Simulation summary

rigid-ion Morse (force field) gives Sr2CaTi2O7 in I4mm (uniaxial [001] strain of -0.75%) an E(ε) − E(0) of 0.363 meV atom⁻¹ and a longitudinal stress in uniaxial tension (+) or compression (−) of -1.220 GPa.